Relaxed structures from a DFT study of MgCp2 adsorbed on bare RuAl(110)

They can include metastable forms and reference structures, such as a clean host or a free molecule. Learned potentials proposed many of the starting structures, and made any amorphous part.

A slab (Al32C10H10MgRu32), relaxed in r2SCAN+rVV10 with the first 32 atoms held:
85
Lattice="11.9071 0 0 -5.9535 8.4196 0 0 0 27" pbc="T T F"
Al 1.488 0 5
Al 4.465 0 5
Al 7.442 0 5
Al 10.419 0 5
Ru 0 2.105 5
Ru 2.977 2.105 5
Ru 5.954 2.105 5
Ru 8.93 2.105 5
Al -1.488 4.21 5
Al 1.488 4.21 5
Al 4.465 4.21 5
Al 7.442 4.21 5
Ru -2.977 6.315 5
Ru 0 6.315 5
Ru 2.977 6.315 5
Ru 5.954 6.315 5
Ru 0 0 7.105
Ru 2.977 0 7.105
Ru 5.954 0 7.105
Ru 8.93 0 7.105
Al -1.488 2.105 7.105
Al 1.488 2.105 7.105
Al 4.465 2.105 7.105
Al 7.442 2.105 7.105
Ru -2.977 4.21 7.105
Ru 0 4.21 7.105
Ru 2.977 4.21 7.105
Ru 5.954 4.21 7.105
Al -4.465 6.315 7.105
Al -1.488 6.315 7.105
Al 1.488 6.315 7.105
Al 4.465 6.315 7.105
Al 7.437 0.005 9.175
Al 10.407 0.013 9.183
Ru 0.002 2.093 9.204
Ru 2.976 2.093 9.206
Ru 5.95 2.105 9.206
Ru 8.929 2.114 9.178
Al -1.482 4.205 9.186
Al 1.491 4.203 9.192
Al 4.474 4.198 9.203
Al 7.432 4.202 9.202
Ru -2.961 6.318 9.182
Ru 0.01 6.315 9.181
Ru 2.97 6.313 9.174
Ru 5.937 6.321 9.182
Al 1.483 0.006 9.252
Al 4.465 0.003 9.254
Al 7.443 6.261 11.125
Al 4.455 6.336 11.235
Al -1.452 6.354 11.242
Ru 2.943 8.418 11.243
Al 1.496 2.128 11.271
Al 4.448 2.055 11.285
Al 7.452 2.135 11.254
Al 10.408 2.085 11.258
Ru -2.941 4.19 11.286
Ru -0.012 4.212 11.28
Ru 2.994 4.218 11.281
Al 1.503 6.274 11.271
Ru 0.083 8.414 11.335
Ru 11.883 0.011 11.423
Ru 5.963 4.204 11.365
Ru -3.061 8.372 11.496
C 6.518 5.812 13.171
C 5.701 7.056 13.226
H 6.122 4.788 13.374
C -4.047 6.168 13.413
C -5.285 8.153 13.433
C -3.898 7.628 13.532
Mg 4.488 0.058 13.568
H -3.249 5.448 13.595
H 4.724 7.027 13.703
H 7.572 0.192 13.941
H 0.388 0.619 13.992
C 6.658 0.114 14.515
H -3.387 7.937 14.455
H 0.423 6.327 14.702
H 6.131 2.246 14.906
C 0.087 7.326 14.942
C 5.912 1.198 15.05
C -1.035 7.663 15.728
C 4.834 0.664 15.793
H -1.701 6.965 16.216
H 4.098 1.233 16.343

A slab (Al32C10H10MgRu32), relaxed in r2SCAN+rVV10 with the first 32 atoms held:
85
Lattice="11.9071 0 0 -5.9535 8.4196 0 0 0 27" pbc="T T F"
Al 1.488 0 5
Al 4.465 0 5
Al 7.442 0 5
Al 10.419 0 5
Ru 0 2.105 5
Ru 2.977 2.105 5
Ru 5.954 2.105 5
Ru 8.93 2.105 5
Al -1.488 4.21 5
Al 1.488 4.21 5
Al 4.465 4.21 5
Al 7.442 4.21 5
Ru -2.977 6.315 5
Ru 0 6.315 5
Ru 2.977 6.315 5
Ru 5.954 6.315 5
Ru 0 0 7.105
Ru 2.977 0 7.105
Ru 5.954 0 7.105
Ru 8.93 0 7.105
Al -1.488 2.105 7.105
Al 1.488 2.105 7.105
Al 4.465 2.105 7.105
Al 7.442 2.105 7.105
Ru -2.977 4.21 7.105
Ru 0 4.21 7.105
Ru 2.977 4.21 7.105
Ru 5.954 4.21 7.105
Al -4.465 6.315 7.105
Al -1.488 6.315 7.105
Al 1.488 6.315 7.105
Al 4.465 6.315 7.105
Al 1.505 -0.001 9.143
Al 7.426 0.001 9.144
Al 4.465 0 9.188
Al 10.418 0 9.178
Ru 0.006 2.122 9.188
Ru 2.976 2.119 9.196
Ru 5.953 2.119 9.195
Ru 8.925 2.122 9.189
Al -1.489 4.214 9.228
Al 4.466 4.205 9.228
Ru -2.976 6.301 9.195
Ru 0 6.301 9.196
Ru 2.971 6.298 9.188
Ru 5.959 6.298 9.189
Al 1.488 4.21 9.251
Al 7.442 4.21 9.251
Al 10.423 2.029 11.217
Al 4.461 6.391 11.217
Ru 2.91 0.008 11.27
Ru 8.847 0.002 11.254
Al 4.472 2.037 11.259
Al 1.495 2.178 11.287
Al 7.424 2.172 11.281
Al 1.482 6.242 11.286
Al 7.46 6.247 11.283
Al -1.496 6.382 11.259
Ru -5.869 8.418 11.251
Ru 0.067 8.412 11.27
Ru -2.906 4.192 11.388
Ru -0.072 4.203 11.385
Ru 3.05 4.217 11.384
Ru 5.884 4.227 11.389
Mg 10.429 -0.001 13.439
H 3.106 3.788 13.474
H 5.821 3.759 13.477
H -2.847 4.643 13.474
H -0.131 4.647 13.477
C -2.21 3.76 13.665
C -0.766 3.764 13.671
C 5.195 4.65 13.667
C 3.752 4.664 13.669
C 9.271 2.644 14.403
C -0.337 2.651 14.408
C 3.336 5.782 14.406
C 5.635 5.76 14.405
H 0.692 2.395 14.621
H 8.242 2.383 14.608
H 6.666 6.008 14.613
H 2.309 6.051 14.616
C 10.42 1.942 14.85
C 4.493 6.477 14.85
H 10.42 1.191 15.637
H 4.502 7.228 15.637

A slab (Al32C10H10MgRu32), relaxed in rev-vdW-DF2 with the first 32 atoms held:
85
Lattice="11.9714 0 0 -5.9857 8.465 0 0 0 27.1458" pbc="T T F"
Al 1.496 0 5.027
Al 4.489 0 5.027
Al 7.482 0 5.027
Al 10.475 0 5.027
Ru 0 2.116 5.027
Ru 2.993 2.116 5.027
Ru 5.986 2.116 5.027
Ru 8.978 2.116 5.027
Al -1.496 4.233 5.027
Al 1.496 4.233 5.027
Al 4.489 4.233 5.027
Al 7.482 4.233 5.027
Ru -2.993 6.349 5.027
Ru 0 6.349 5.027
Ru 2.993 6.349 5.027
Ru 5.986 6.349 5.027
Ru 0 0 7.143
Ru 2.993 0 7.143
Ru 5.986 0 7.143
Ru 8.978 0 7.143
Al -1.496 2.116 7.143
Al 1.496 2.116 7.143
Al 4.489 2.116 7.143
Al 7.482 2.116 7.143
Ru -2.993 4.233 7.143
Ru 0 4.233 7.143
Ru 2.993 4.233 7.143
Ru 5.986 4.233 7.143
Al -4.489 6.349 7.143
Al -1.496 6.349 7.143
Al 1.496 6.349 7.143
Al 4.489 6.349 7.143
Al 1.513 0 9.186
Al 4.49 0 9.234
Al 7.469 0.001 9.189
Al 10.474 0 9.224
Ru 0.008 2.136 9.234
Ru 2.992 2.132 9.245
Ru 5.987 2.131 9.245
Ru 8.973 2.135 9.235
Ru -2.993 6.333 9.245
Ru 0.002 6.334 9.245
Ru 2.987 6.33 9.234
Ru 5.993 6.331 9.235
Al -1.496 4.238 9.272
Al 1.497 4.233 9.299
Al 4.492 4.228 9.272
Al 7.483 4.232 9.301
Ru 2.923 0.006 11.314
Ru 8.9 0.001 11.302
Al 4.496 2.041 11.332
Al 10.479 2.042 11.282
Al -1.502 6.424 11.333
Al 4.488 6.424 11.282
Ru -5.903 8.464 11.294
Ru 0.071 8.459 11.314
Al 1.499 2.187 11.369
Al 7.472 2.183 11.363
Ru -2.915 4.215 11.438
Ru -0.072 4.226 11.436
Ru 3.07 4.241 11.434
Ru 5.913 4.248 11.441
Al 1.496 6.279 11.366
Al 7.495 6.281 11.367
Mg 4.519 8.464 13.484
H 3.13 3.739 13.552
H 5.849 3.719 13.564
H -2.856 4.683 13.553
H -0.138 4.77 13.559
C -2.192 3.805 13.719
C -0.741 3.852 13.72
C 3.77 4.633 13.718
C 5.222 4.623 13.72
C -0.278 2.739 14.45
C 3.349 5.762 14.447
C 9.388 2.667 14.453
C 5.655 5.746 14.454
H 8.36 2.374 14.664
H 0.766 2.511 14.663
H 2.314 6.032 14.657
H 6.693 6 14.667
C -1.407 1.99 14.889
C 4.507 6.468 14.887
H 10.591 1.231 15.678
H 4.51 7.229 15.676

A slab (Al32C10H10MgRu32), relaxed in vdW-DF2 with the first 32 atoms held:
85
Lattice="12.2309 0 0 -6.1155 8.6486 0 0 0 27.7344" pbc="T T F"
Al 1.528 0 5.136
Al 4.586 0 5.136
Al 7.644 0 5.136
Al 10.702 0 5.136
Ru 0 2.162 5.136
Ru 3.058 2.162 5.136
Ru 6.116 2.162 5.136
Ru 9.173 2.162 5.136
Al -1.529 4.324 5.136
Al 1.529 4.324 5.136
Al 4.586 4.324 5.136
Al 7.644 4.324 5.136
Ru -3.058 6.487 5.136
Ru 0 6.487 5.136
Ru 3.058 6.487 5.136
Ru 6.116 6.487 5.136
Ru 0 0 7.298
Ru 3.058 0 7.298
Ru 6.116 0 7.298
Ru 9.173 0 7.298
Al -1.528 2.162 7.298
Al 1.529 2.162 7.298
Al 4.586 2.162 7.298
Al 7.644 2.162 7.298
Ru -3.058 4.324 7.298
Ru 0 4.324 7.298
Ru 3.058 4.324 7.298
Ru 6.116 4.324 7.298
Al -4.586 6.487 7.298
Al -1.528 6.487 7.298
Al 1.529 6.487 7.298
Al 4.586 6.487 7.298
Al 1.55 0 9.389
Al 10.691 0 9.434
Ru 0.002 2.169 9.435
Ru 3.058 2.182 9.436
Ru 6.118 2.172 9.438
Ru 9.171 2.179 9.435
Al -1.511 4.325 9.431
Ru -3.056 6.469 9.442
Ru -0.001 6.475 9.45
Ru 3.049 6.468 9.434
Ru 6.123 6.477 9.429
Al -1.532 8.647 9.432
Al 1.527 8.647 9.406
Al 1.526 4.324 9.495
Al 4.595 4.321 9.482
Al 7.618 4.323 9.463
Al 4.588 6.561 11.514
Ru 0.07 0.002 11.553
Ru 2.996 0.002 11.569
Ru 9.13 0.011 11.598
Al 4.595 2.082 11.553
Al 10.702 2.116 11.561
Al 1.532 2.228 11.588
Al 7.63 2.207 11.603
Ru -3.03 4.332 11.558
Al 1.539 6.431 11.619
Al 7.64 6.438 11.615
Al -1.537 6.548 11.625
Ru 0.057 8.636 11.562
Ru -0.072 4.332 11.651
Ru 3.124 4.328 11.678
Ru 6.061 4.337 11.709
Mg 4.688 8.627 13.866
H 3.263 3.615 14.061
H 5.955 3.735 14.114
H -0.139 4.354 14.197
C 3.837 4.528 14.183
C 5.295 4.593 14.204
C -0.458 3.382 14.566
H 9.552 3.606 14.667
C 3.348 5.692 14.812
C -1.799 3.005 14.853
C 5.654 5.796 14.857
C 0.401 2.344 15.012
H 1.48 2.343 14.966
H 2.307 5.914 15
H 6.664 6.108 15.08
C 4.46 6.496 15.206
C 10.45 1.737 15.486
C -0.395 1.324 15.586
H 4.402 7.304 15.928
H 9.611 1.279 15.995
H -0.018 0.501 16.181
